transition-state theory on r²SCAN+rVV10 (no better than guessing on published processes) run on Ru(0001), with a full layer of H in fcc hollows versus amorphous SiO2 with 4.1 OH per nm², initial uptake of HfCl4 after the inhibitor (dimethylamino)trimethylsilane (100 Pa; a full layer wherever it stays), precursor at 10 Pa (remark: this method missed its lab check on sticking probabilities; first steps on ideal surfaces, not a film's selectivity; one patch of a glass that a learned potential made; the limits are for a further step that takes 1 s or no time; the slab has a lower form; this approach missed its lab check on selectivity; uptake on SiO2 may be too high) finished: lower limit of log10 of the uptake rate on H-covered Ru over that on SiO2 (150 °C) = -1.6, lower limit of log10 of the uptake rate on H-covered Ru over that on SiO2 (250 °C) = -3.5, upper limit of log10 of the uptake rate on H-covered Ru over that on SiO2 (150 °C) = 2.7, upper limit of log10 of the uptake rate on H-covered Ru over that on SiO2 (250 °C) = 2.3